Calculated properties

Calculations on the Co_Ti defect in rutile (TiO2) (charge 0, spin 1/2, about C1 symmetry, nucleus: Ti with 6 O at 1.88 to 2.01 Å, 3.5 Å from the atom with the most spin) with DD-PBE0 on HSE06 geometries (remark: hardly checked against measurements for such a metal; a lower, rearranged state exists) yield an A_iso(⁴⁷Ti) of 0.81 MHz and an A_dip(⁴⁷Ti) (A∥ = A_iso + 2A_dip) of 0.02 MHz. With r²SCAN+rVV10//rev-vdW-DF2, we obtain for the reaction Co(EtCp)2* → Co(cyclo[C(CHCH3)CHCHCHCH])(EtCp)* + H* on Si-terminated CoSi2(111) precovered with 4.0 CH3 per nm² (cell cross-section 1.49 nm^2) (remark: the same calculation in rev-vdW-DF2 missed its lab check on clean surfaces' barriers; any barrier to entering the layer is left out) an apparent activation energy relative to the gas-phase reactant of 0.13 eV. Calculations on V at the coincidence interface of Mo(110) with bcc Ta(110) (substituting on the most compressed Mo site, one solute atom per 0.63 nm², matched at 9:8 surface cells, rotated by 19.5°, Ta strained by 1.1% and 1.1%) with r2SCAN (remark: not checked against measurements; an idealized interface, with no sites tried inside the Ta; an atom of the conductor has entered the other material) yield an E_seg relative to a substitutional site in bulk Mo (negative if bound) of 0.06 eV. With HISS, we obtain for oxygen interstitial (O_i) in amorphous Ga-Zn oxide with Ga:Zn = 1:5 (site where the 0 charge state forms a peroxide anion, one O coordinated to three Zn at 2.02, 2.03 and 2.10 Å, the other to two Zn at 1.96 and 2.16 Å) (remark: a learned potential made the glass; not checked against measurements, and a related check on crystals missed; a single hole may be bound too weakly; one site in one model; includes a lasting rearrangement of the glass) an E_CBM - E(0/−1) of 0.66 eV and an E(0/−1) - E_VBM of 2.71 eV. Calculations on Cu substituting for Ni at the Σ5 (210)[001] symmetric tilt grain boundary in fluorite NiSi2 (solute coverage of one atom per 1.30 nm²) with r2SCAN (remark: not checked against measurements) yield a solute segregation energy to the energetically preferred site from a substitutional site in bulk NiSi2 (negative if bound) of -1.27 eV. With rev-vdW-DF2, we obtain for the reaction SiHCl3* → SiHCl2* + Cl* on Ni/Si-terminated NiSi(111) precovered with 6.9 Cl per nm² (1.16 nm² cell) (remark: not checked against measurements; the layer rearranges into a higher form than its reference, and a lower one may exist) a ΔE of reaction with adsorbates at infinite separation of 0.28 eV. Calculations on an O atom (of a hydroxyl; neighbours Zn at 2.02 Å (which has 5 O), In at 2.33 Å (5 O), In at 2.33 Å (5 O); H at 0.991 Å; 0.99 Å from the defect) at interstitial H (charge -1; as a hydroxyl; nearest metals Zn at 2.5 Å, In at 2.7 Å, In at 2.8 Å, In at 3.0 Å and Zn at 3.1 Å) in amorphous 2:1:2 indium-gallium-zinc oxide with LAK on r²SCAN geometries (remark: such values missed their lab check; a learned potential made the glass; metals trap two of the electrons, and in HSE06 such forms are almost never as stable as charge +1; includes a lasting rearrangement of the glass) yield a nuclear quadrupole coupling constant C_Q of ¹⁷O of -5.11 MHz and a quadrupole asymmetry parameter η of 0.44. With DD-RSH-CAM + a hydrogenic model with r²SCAN's band mass, we obtain for the Li_i defect in YAl3N4 [No. 8] (ordered phase of the alloy) (remark: a lower state may be missing; this method missed its lab check) an E(+1/0) - E_VBM of 4.22 eV and an E_CBM - E(+1/0) of 0.04 eV. Calculations on gaseous SeMe(NEt2)⁺ (doublet, cation of: (diethylamido)(methyl)selenium) with ωB97X-D3(BJ) (remark: the ion is at best metastable) yield a distance from central Se to ligand C of 1.918 Å, a d(Se–N) of 1.772 Å and a C–Se–N angle of 102 °. Calculations on polar orthorhombic (Pca21) HfO2 with Ba on 3.12% of the cation sites and W on 3.12% of the cation sites (unstressed, one Hf30BaWO64 special quasi-random structure, single-domain, long axis labelled 1, positive 3 along the polarization relative to the fluorite parent phase) with r²SCAN+rVV10 (remark: not checked against measurements) yield a piezoelectric tensor component e33 of -1.67 C m⁻², a piezoelectric tensor component e31 of -2.33 C m⁻², a piezoelectric tensor component e32 of -1.55 C m⁻², a piezoelectric tensor component e15 of -0.29 C m⁻² and a piezoelectric tensor component e24 of 0.70 C m⁻². Calculations on an N atom (bonded to 2 C and Si, and to In of the surface) of intact adsorbed SiMe2(NMe2)2 on bare InP(110) (coverage 0.68 per nm²) with PBEsol ΔSCF on r²SCAN+rVV10 geometries (remark: not checked against measurements) yield a N 1s core-electron binding energy shift (ΔCEBE) from N with 2 C and one Si as bonded neighbors in an isolated Me2Si(NMe2)2 molecule of 0.34 eV. Calculations on oxygen interstitial (O_i) in amorphous Ga-Zn oxide with Ga:Zn = 1:2 (site hosting a peroxide anion at net defect charge 0, cation–O distances 1.86 Å (Ga) and 2.09 Å (Zn) for one atom, 1.91 and 2.12 Å (both Zn) for the other) with HSE06 (remark: a learned potential made the glass; not checked against measurements, and a related check on crystals missed; a single hole may be bound too weakly; one site in one model; includes a lasting rearrangement of the glass; a lower form of another sort isn't counted) yield an effective two-electron correlation energy (U_eff) of -0.65 eV.